1. RhCo3Ni2Cu6 intermetallic in I4/mmm: HSE06 hybrid DFT (remark: doubtful) formation energy -0.07 eV/atom
2. Mn3Co in I4/mmm: PET-OMat-S (machine-learned potential) formation energy -0.07 eV/atom
3. AuSn intermetallic in P6/mmm: SCAN+rVV10 (remark: doubtful: it includes the strain energy of another functional's geometry) formation energy 0.07 eV/atom; vs expt.: AuSn (nickel arsenide structure, P63/mmc): formation enthalpy = -31 kJ/mol
4. C14H12N2Se4 in P-1: HSE06+D3(BJ) (remark: doubtful: it includes the strain energy of another functional's geometry) formation energy 0.09 eV/atom
5. Al4 Ga2 In1 N10 Sc3 in C2: HSE06 hybrid DFT formation energy -1.20 eV/atom
6. Al3 As2 Cu1 Te2 in P-4m2: HSE06 hybrid DFT formation energy -0.56 eV/atom
7. Cd1 Mg1 Se1 Te1 in P4/mmm: MS2 (remark: doubtful: it includes the strain energy of another functional's geometry) formation energy -0.68 eV/atom
8. CsKPH5 in Cm: r2SCAN meta-GGA formation energy -0.11 eV/atom